Computed values

With r2SCAN+rVV10, we obtain for As(Cd) in zinc-blende CdTe a Bader charge of the As atom in charge state +1 of 0.29 e.